According to r2SCAN, a neutral Al-on-Ru antisite (next to 6 Al and 2 Ti) in TiRu6Al5 (space group I4/mmm) (24-atom cell) (remark: doubtful) has a DOS near EF (about ±0.4 eV) of 0.473 states/eV per atom.

At the r2SCAN level, Fe substituting for V (site 3 of 5) in V11Ru (space group C2/m) (1 in 22) shows a DOS near EF (about ±0.4 eV) of 1.120 states/eV per atom.